compound & space group & system & functional & a [Å] & lattice constant b [Å] & unit cell dimension c [Å] & volumetric mass density [g/cm³] & mean distance to the closest neighbouring atom [Å] & shortest Pb–neighbor distance in the first coordination shell [Å] \\
\hline
orthorhombic PbSeSnTe & #25 & +1.2% biaxial strain in the (001) plane & r²SCAN & 4.466 & 6.399 & 8.920 & 6.938 & 3.027 & 3.023 \\